Formula; Space group; Functional; Result
silver zinc phosphate; P2_1/c; DFT (r2SCAN); "first moment of the normalized silver partial phonon density of states 83 cm^-1; first moment of the normalized zinc partial phonon density of states 187 cm^-1; first moment of the normalized phosphorus partial phonon density of states 630 cm^-1; first moment of the normalized oxygen partial phonon density of states 501 cm^-1"
La2ScAlS6; P21/c; DFT (r2SCAN); "first moment of the normalized lanthanum partial phonon density of states 102 cm^-1; first moment of the normalized scandium partial phonon density of states 214 cm^-1; first moment of the normalized aluminum partial phonon density of states 252 cm^-1; first moment of the normalized sulfur partial phonon density of states 229 cm^-1"
K2BeO2; P2_1/c; DFT (r2SCAN); "first moment of the normalized potassium partial phonon density of states 134 cm^-1; first moment of the normalized beryllium partial phonon density of states 716 cm^-1; first moment of the normalized oxygen partial phonon density of states 368 cm^-1"
ordered In0.25Ga0.75N; P3m1; DFT (r2SCAN); "first moment of the normalized indium partial phonon density of states 175 cm^-1; first moment of the normalized gallium partial phonon density of states 232 cm^-1; first moment of the normalized nitrogen partial phonon density of states 565 cm^-1"
Pd5InP; P4/mmm; DFT (r2SCAN); "first moment of the normalized palladium partial phonon density of states 139 cm^-1; first moment of the normalized indium partial phonon density of states 126 cm^-1; first moment of the normalized phosphorus partial phonon density of states 283 cm^-1"
BaGeTeO6; P-6c2; DFT (r2SCAN); "first moment of the normalized barium partial phonon density of states 102 cm^-1; first moment of the normalized germanium partial phonon density of states 278 cm^-1; first moment of the normalized tellurium partial phonon density of states 259 cm^-1; first moment of the normalized oxygen partial phonon density of states 473 cm^-1"
Mg2Rh; I4/mmm; DFT (r2SCAN); "first moment of the normalized magnesium partial phonon density of states 249 cm^-1; first moment of the normalized rhodium partial phonon density of states 132 cm^-1"
CaBi4O9; P2/c; DFT (r2SCAN); "first moment of the normalized calcium partial phonon density of states 205 cm^-1; first moment of the normalized bismuth partial phonon density of states 124 cm^-1; first moment of the normalized oxygen partial phonon density of states 369 cm^-1"
Cu3In2(PO4)4; P2_1/c; DFT (r2SCAN); "first moment of the normalized copper partial phonon density of states 197 cm^-1; first moment of the normalized indium partial phonon density of states 169 cm^-1; first moment of the normalized phosphorus partial phonon density of states 634 cm^-1; first moment of the normalized oxygen partial phonon density of states 516 cm^-1"
PrAl3(BO3)4; C2/c; DFT (r2SCAN); "first moment of the normalized praseodymium partial phonon density of states 139 cm^-1; first moment of the normalized aluminum partial phonon density of states 412 cm^-1; first moment of the normalized boron partial phonon density of states 914 cm^-1; first moment of the normalized oxygen partial phonon density of states 546 cm^-1"
SrWN3; C2/m; DFT (r2SCAN); "first moment of the normalized strontium partial phonon density of states 134 cm^-1; first moment of the normalized tungsten partial phonon density of states 183 cm^-1; first moment of the normalized nitrogen partial phonon density of states 523 cm^-1"
ordered ZnTe0.5Se0.5; P3m1; r2SCAN+rVV10; "first moment of the normalized zinc partial phonon density of states 144 cm^-1; first moment of the normalized tellurium partial phonon density of states 121 cm^-1; first moment of the normalized selenium partial phonon density of states 150 cm^-1"
GaCrGeO6; P4_2nm; r2SCAN+U; "first moment of the normalized gallium partial phonon density of states 224 cm^-1; first moment of the normalized chromium partial phonon density of states 327 cm^-1; first moment of the normalized germanium partial phonon density of states 252 cm^-1; first moment of the normalized oxygen partial phonon density of states 485 cm^-1"
Ba3CaIr2O9; C2/c; DFT (r2SCAN); "first moment of the normalized barium partial phonon density of states 82 cm^-1; first moment of the normalized calcium partial phonon density of states 270 cm^-1; first moment of the normalized iridium partial phonon density of states 201 cm^-1; first moment of the normalized oxygen partial phonon density of states 382 cm^-1"
In3PS3; Pmn2_1; r2SCAN+rVV10; "first moment of the normalized indium partial phonon density of states 122 cm^-1; first moment of the normalized phosphorus partial phonon density of states 304 cm^-1; first moment of the normalized sulfur partial phonon density of states 235 cm^-1"
SrBi2Se4; R-3m; r2SCAN+rVV10; "first moment of the normalized strontium partial phonon density of states 122 cm^-1; first moment of the normalized bismuth partial phonon density of states 73 cm^-1; first moment of the normalized selenium partial phonon density of states 122 cm^-1"